Simulation summary

Ge(110) terminated with one H per outermost Ge atom, A = 1.36 nm² per surface cell by r2SCAN+rVV10 -> valence band maximum of the slab's upper half relative to vacuum -4.43 eV, conduction band minimum of the slab's upper half relative to vacuum -3.41 eV